a vacancy of Mo beside O on Se's site in free-standing monolayer 2H-MoSe2 was studied in r2SCAN+rVV10 (remark: such values missed their lab check), where its ε(+/0) − E$_v$ equals -0.02 eV, its E$_c$ − ε(+/0) equals 1.59 eV, its ε(+1/0) − E$_{vac}$ equals -5.60 eV, its ε(0/-) − E$_v$ equals 0.84 eV, its E$_c$ − ε(0/-) equals 0.73 eV and its ε(0/-1) − E$_{vac}$ equals -4.74 eV. Within r²SCAN, an O atom (bonded to 3 Ga; 2.45 Å from the defect) at an O vacancy with two H 4.2 and 7.2 Å away (charge +2; as one H on metal and a hydroxyl; the missing O was bonded to 3 Ga; the metals nearest to the vacant site are Ga at 1.9 Å, Ga at 2.2 Å, Ga at 2.3 Å, Ga at 3.0 Å and Ga at 3.0 Å) in a-InGaO (In:Ga = 1:5) (remark: not checked against measurements; a learned potential made the glass; without the cell's charged background, about 0.2 eV higher per unit of positive charge; with the core hole its sign may differ) is found to have an initial-state ΔBE(O 1s) vs. the O mean in the defect-free film of -0.28 eV and a change in the atom's initial-state O 1s binding energy on introducing the defect of 0.25 eV. the gas-phase dissociation MnCp(NH2) → Mn(NH2) + Cp was studied in CCSD(T)//ωB97X-D3(BJ) (remark: not checked against measurements; a ground state's spin is unsure), where its BDE at 0 K equals 3.53 eV. the reaction Ru(cymene)(tmm)* → Ru(cymene)* + tmm* on Ru(0001) precovered with 1.9 tmm per nm² (1.59 nm² cell, cymene: p-cymene, tmm: trimethylenemethane) was studied in harmonic transition-state theory on RPBE//rev-vdW-DF2 (remark: only an estimate, as no saddle converged; may be too fast, as any rise to the separated fragments isn't counted; the reactant is unbound in this method, so this means little), where its lg(k$_{fwd}$/s⁻¹) at 200 °C equals -20.0, its lg(k$_{fwd}$/s⁻¹) at 300 °C equals -14.1 and its lg(k$_{fwd}$/s⁻¹) at 400 °C equals -10.0. An F atom (bonded to H, and to W of the surface) of intact adsorbed HF on adsorbate-free W (110) facet (at a coverage of 0.88/nm²) was studied in PBEsol ΔSCF on r2SCAN+rVV10 geometries (remark: not checked against measurements; at best metastable, as a reacted form is lower), where its F 1s binding energy shift relative to F bonded to H in gas-phase HF (work function of the adsorbate-free surface added) equals -3.21 eV. B on Ga's site next to a vacancy of N in wurtzite GaN (P63mc) (charge +1, C3v symmetry, local vibrational mode: the highest of 5, 2-fold degenerate) was studied in r²SCAN, where its fraction of the mode's kinetic energy localized on the defect's B atom equals 0.67, its fractional contribution to the mode's kinetic energy from the largest contributor of 3 nitrogen atoms 1.53 Å from the defect's boron equals 0.10, its fractional contribution to the mode's kinetic energy from the 2nd largest contributor of 3 nitrogen atoms 1.53 Å from the defect's boron equals 0.10 and its proportion of the vibrational mode's kinetic energy carried by an N neighbour 1.53 Å away from the B of the defect (3rd greatest share of 3 such neighbours) equals 0.08. Within r2SCAN on HSE06 geometries, Co incorporated on the Al sublattice in AlN (charge 0, spin 2, about Cs symmetry, nucleus: N with 3 Al at 1.88 to 1.91 Å and 1 Co at 1.93 Å, 1.93 Å from the atom with the most spin, mean of 3 alike) (remark: in a test radical the isotropic part was over 25% off the all-electron value) is found to have a ¹⁴N isotropic hyperfine coupling constant of 6.69 MHz and a ¹⁴N anisotropic hyperfine constant b (A∥ = a + 2b) of 1.50 MHz. Within r2SCAN+rVV10, the reaction Si-H* + Zr(MeCp)2Me(OMe) → Si-Zr(MeCp)2(OMe)* + CH4 (ligand exchange on a hydrogen-ended surface) on (2×1) dimer reconstruction of silicon (100) bearing one chemisorbed hydrogen atom on each dimer atom (cell area 1.18 nm²) is found to have a vibrational zero-point contribution to the adsorption energy ΔE$_{ads}$ in the pre-reaction complex of 0.01 eV and a zero-point contribution to the reaction energy, with reactants and products each at infinite separation of 0.05 eV. Within PBEsol ΔSCF on r2SCAN+rVV10 geometries, a Cl atom (in CH3Cl2Si; bonded to Si, and to Hf of the surface; one of 2 alike) of reacted SiMeCl3 (split into CH3Cl2Si (on Hf and O) and Cl (on Hf)) on clean monoclinic HfO$_2$(-111) surface (at a coverage of 0.76/nm²) (remark: not checked against measurements; other products may be lower) is found to have a core-level Cl 2p3/2 binding-energy shift (relative to Cl bonded to Si in gaseous SiMeCl3) of -0.74 eV. MoCo$_2$B$_4$ (Immm, no. 71) was studied in r2SCAN with spin–orbit coupling (remark: not checked against measurements), where its G/A (ballistic) across (111) equals 0.570 ×10¹⁵ S/m² and its ballistic conductance per area, mean over all planes equals 0.511 ×10¹⁵ S/m². N at a subsurface interstitial site of Cu(100) (N adlayer at 5.1 at./nm² (3 at./cell), most weakly held atom buried at its energetically preferred site 2.15–4.3 Å down, rest of the layer still on the surface) was studied in BEEF-vdW on rescaled rev-vdW-DF2 geometries (remark: the same calculation in rev-vdW-DF2 missed its lab check on pure metals; reference state: metastable, as a structure with two adatoms bonded lies lower), where its ΔE vs. N(ads) equals 1.06 eV. gaseous GaMe2(iBu) (name: isobutyldimethylgallium) was studied in CCSD(T)//ωB97X-D3(BJ) (remark: not checked against measurements; the ion is at best metastable), where its adiabatic electron affinity (AEA) equals -0.05 eV and its vertical detachment energy of the anion equals 0.69 eV. Within LAK with a full core hole on r2SCAN geometries, an O atom (neighbours Ga at 1.86 Å (which has 4 O), Ga at 1.91 Å (4 O), In at 2.10 Å (5 O); 1.48 Å from the defect) at an O vacancy (charge +2; the missing O was bonded to 1 In and 2 Ga; nearest metals Ga at 1.9 Å, In at 2.0 Å, Ga at 2.2 Å, In at 2.9 Å and Ga at 3.6 Å) in a-In–Ga–Zn–O with cation ratio In:Ga:Zn = 2:3:1 (broadening width 1 eV, energies corrected to reproduce the experimental peak in ZnO) (remark: not checked against measurements; a learned potential made the glass; includes a lasting rearrangement of the glass) is found to have a X-ray absorption cross-section σ at O K-edge peak 1 of 4 of 0.96 Mb, a cross section at the 2nd of 4 maxima in the O K-edge NEXAFS of 1.02 Mb, an oxygen K-edge X-ray absorption cross section at peak 3 of 4 of 0.56 Mb and an oxygen K-edge X-ray absorption cross section at peak 4 of 4 of 0.39 Mb. antipolar orthorhombic (Pbca) ZrO2 with Ca on 3.12% of the cation sites and Nb on 6.25% of the cation sites (stress-free, one quasi-random Zr29Nb2CaO64 cell) was studied in r2SCAN+rVV10 (remark: not checked against measurements), where its smallest of the three pseudocubic lattice parameters equals 5.028 Å, its middle pseudocubic lattice parameter equals 5.084 Å and its max(a$_{pc}$, b$_{pc}$, c$_{pc}$) equals 5.257 Å. A N interstitial defect in cubic Sc$_2$O$_3$ (Ia-3, no. 206) was studied in r²SCAN (remark: the guest may have taken a host atom's site), where its r$_{min}$(N–Sc), charge state q = -3 equals 1.99 Å. Within HSE06, a near-interfacial N atom occupying one C site in a stack of SiO$_2$ on the polar planes of 4H-SiC (in 4H-SiC, 3.9 Å from Si-face SiO$_2$/4H-SiC(0001) interface 1, site coordinated by 4 Si) (remark: one site in one model; a charge may be bound only by the small cell; this method missed its lab check) is found to have a defect effective U parameter centered on charge state 0 of -0.20 eV. V_O with added Cl near the a-HfO$_2$/a-SiO$_2$ interface (1.2 Å into the a-HfO$_2$ from interface 1) was studied in HSE06 (remark: one site in one model), where its integrated spin density in charge state -1 equals 0.00 Bohr magnetons, its distance from the Cl atom to its nearest bonded neighbor, Hf, in the -1 charge state equals 2.526 Å and its intrinsic atomic orbital charge, Cl atom, q = -1 equals -0.26 e. Within rev-vdW-DF2, the reaction Rh(CH2CHCHCH2)(Cp)* → Rh(cyclo[CCHCHCHCH])(CH2CHCHCH2)* + H* on Rh(100) (remark: this method puts whole depositions too far uphill; an adsorbate's ring lies on the surface, and has nearly left its metal) is found to have a ΔE$_{rxn}$ (species adsorbed separately) of -0.65 eV. Within r2SCAN on HSE06 geometries, the Nb-F pair (Nb$_{\mathrm{Zr}}$–F$_{\mathrm{i}}$) in monoclinic ZrO$_2$ (charge state -1, total spin 1/2, approximate point group C1) is found to have a net unpaired spin on all fluorine atoms combined of 0.00 electrons, a net unpaired spin on all niobium atoms combined of 0.74 electrons, a net unpaired spin on all oxygen atoms combined of 0.19 electrons and a net unpaired spin on all zirconium atoms combined of 0.06 electrons. Within r2SCAN ΔSCF on r2SCAN+rVV10 geometries, an N atom (in F4H3N2W; bonded to H, N and W; donating an H bond to O) of the adsorbed product of the step O-WF5* + N2H4 → O-WF4(NHNH2)* + HF (earlier: WF6 binds at O-H and loses F as HF) on silanol-terminated SiO$_2$ (α-cristobalite, (101) face) with 4.9 single ≡Si–OH sites per nm² (at a coverage of 0.61/nm²) (remark: not checked against measurements; the product may have lower forms) is found to have a ΔBE(N 1s) vs. N bonded to 2 H and N in N$_2$H$_4$(g) of -0.37 eV, an initial-state N 1s CLS vs. N with 2 H and one N as nearest neighbors in N$_2$H$_4$ vapor of 1.81 eV and a final-state contribution to the N 1s core-level shift relative to N bonded to 2 H and N in gas-phase N$_2$H$_4$ of -2.18 eV. Within PBEsol ΔSCF on r2SCAN+rVV10 geometries, a surface Al atom (bonded to F and 4 O, and to C of the adsorbate; 1.8 Å below the adsorbate-free surface's top heavy atom) beside intact adsorbed CF2 on amorphous Al$_2$O$_3$ surface at a coverage of 7.2 F atoms per nm² (at a coverage of 0.90/nm²) (remark: its lab check passed, but had no case like this; one small patch, and a learned potential made the glass; the surface is metastable, as it has a lower form; its calibration, in a metal, may not carry over; at best metastable, as a reacted form is lower) is found to have a binding energy E$_b$ of the aluminum 2p3/2 level with respect to the vacuum level of the surface without adsorbates (calibrated to one measured line) of 81.44 eV. The etch step (*N)2(*NH)Si(SH) + HF(g) → (*N)2SiF(SH) + *NH2 (HF breaking the Si-N back bond (to *NH)) on β-Si$_3$N$_4$(0001) (NH$_2$: 6.0 nm⁻², NH: 6.0 nm⁻²) (cell area 1.50 nm²) was studied in RPBE//r2SCAN+rVV10 (remark: not checked against measurements; the path runs on past a lower adduct), where its energy change on forming the product from the separated reactants equals 1.80 eV. anatase TiO$_2$:Cl (I41/amd) with Cl_O on 0.781% of O sites, 4.6×10²⁰ cm⁻³ (neutral dopant superlattice, lattice fixed at the undoped r2SCAN value, C$_s$ site, without SOC) was studied in r²SCAN (remark: not checked against measurements; another form is close in energy, and other methods may prefer it), where its VBM energy of the doped crystal relative to the pristine VBM, after alignment at the host cores equals -0.025 eV, its spectral weight P$_{Km}$(k) of the valence band edge state equals 96 %, its fraction of the valence band edge state on chlorine equals 0.4 %, its CBM energy of the doped crystal relative to the pristine CBM, after alignment at the host cores equals 0.027 eV, its CBM spectral weight equals 97 % and its Cl character of the CBM equals 0.1 %. Within LAK on r2SCAN geometries, an O atom (neighbours Zn at 1.99 Å (which has 4 O), Zn at 2.07 Å (3 O), In at 2.11 Å (5 O), In at 2.22 Å (6 O); 3.22 Å from the defect) at an O vacancy (charge 0; the missing O was bonded to 4 Zn; nearest metals Zn at 1.6 Å, Zn at 1.7 Å, Zn at 1.8 Å, Zn at 1.8 Å and Ga at 3.5 Å) in a-In–Ga–Zn–O with cation ratio In:Ga:Zn = 1:1:4 (remark: such values missed their lab check; a learned potential made the glass; the sign means little, as η is near 1) is found to have an electric quadrupole coupling constant C_Q of the O-17 nucleus of -1.50 MHz and an electric-field-gradient (EFG) asymmetry η of 0.94. Within RPBE, the Ni vacancy on Ni/Si-terminated δ-Ni2Si(011) (unreconstructed surface, lowest-energy termination) (remark: the same calculation in r2SCAN missed its lab check on pure metals' adatoms; a lower path may exist; may depend on the cell's size; may not be converged with the cell's size; this ideal face wouldn't be stable in equilibrium) is found to have an energy barrier to migration parallel to [100] of 1.39 eV and an E$_{m⊥}$, migration barrier perpendicular to the [100] direction of 1.23 eV. A Ga atom (bonded to 5 O; 3.47 Å from the defect) at an O vacancy holding one H (charge +1; as H on metal; the missing O was bonded to 4 Zn; nearest metals Zn at 1.7 Å, Zn at 1.9 Å, Zn at 2.1 Å, Zn at 2.4 Å and Zn at 3.4 Å) in a-GaZnO (Ga:Zn = 1:2) was studied in HSE06 on r2SCAN geometries (remark: such values missed their lab check; a learned potential made the glass), where its C_Q(⁷¹Ga) equals 21.5 MHz. monoclinic HfO$_2$, space group P21/c, with Sr on 6.25% and W on 6.25% of cation sites (zero external stress, random alloy modelled by one Hf$_{28}$Sr$_2$W$_2$O$_{64}$ SQS) was studied in r2SCAN+rVV10 (remark: not checked against measurements), where its smallest of the three pseudocubic lattice parameters equals 5.116 Å, its middle pseudocubic lattice parameter equals 5.214 Å and its max(a$_{pc}$, b$_{pc}$, c$_{pc}$) equals 5.265 Å. the splitting of surface-bound AlH(CH$_3$)$_2$ into adsorbed Al(CH$_3$)$_2$ and one hydrogen adatom on the aluminum-terminated (110) face of Al$_3$Ti precovered with 15.0 fluorine atoms per square nanometer (supercell area of 1.4 nm²) was studied in harmonic transition-state theory on r2SCAN+rVV10//rev-vdW-DF2 (remark: the same calculation in rev-vdW-DF2 missed its lab check on clean surfaces' barriers; the surface itself rearranges; an adsorbed state may be short-lived; the layer has a lower arrangement that the search missed; the saddle has no imaginary mode on a rigid slab; may include a further rebuilding of the surface), where its lg(k$_{fwd}$/s⁻¹) at 200 °C equals 9.5, its lg(k$_{fwd}$/s⁻¹) at 300 °C equals 10.0 and its lg(k$_{fwd}$/s⁻¹) at 400 °C equals 10.4. Hf-substituted ZnO in the rocksalt structure (cation-site occupancy: 4.17% Hf, 4.17% compensating vacancies) (zero external stress, random alloy modelled by one Zn$_{44}$Hf$_2$O$_{48}$ SQS) was studied in HSE06 on r2SCAN+rVV10 geometries (remark: the same calculation in r2SCAN+rVV10 missed its lab check), where its energy relative to the wurtzite phase equals 172.8 meV per formula unit. Cl on S's site beside Cl on S's site across the layer in free-standing monolayer 2H-WS2 was studied in rev-vdW-DF2, where its thermodynamically stable charge state with the Fermi level at mid-gap equals 0.00 e. Within r²SCAN, an O atom (bonded to 1 In and 2 Zn; 2.83 Å from the defect) at an O vacancy holding one H (charge +1; as H on metal; the missing O was bonded to 2 Ga and 1 Zn; nearest metals Ga at 1.7 Å, Zn at 2.1 Å, Ga at 2.4 Å, Zn at 3.5 Å and Zn at 3.6 Å) in a-In–Ga–Zn–O with cation ratio In:Ga:Zn = 1:1:2 (remark: such values missed their lab check; a learned potential made the glass) is found to have an electric quadrupole coupling constant C_Q of the O-17 nucleus of 3.48 MHz and an electric-field-gradient (EFG) asymmetry η of 0.47. A C atom (in C9H24HfN3; bonded to 3 H and N; one of 3 alike) of the adsorbed product of the step Hf(NEtMe)4 → Hf(NEtMe)3* + NEtMe* on wurtzite (B4) ZnO with a bare (10-10) surface (at a coverage of 0.75/nm²) was studied in PBEsol ΔSCF on r2SCAN+rVV10 geometries (remark: not checked against measurements; the product may have lower forms), where its core-level shift of C 1s, referenced to C bonded to 3 H and N in isolated Hf(NEtMe)4, mean of 4 such atoms equals -0.08 eV.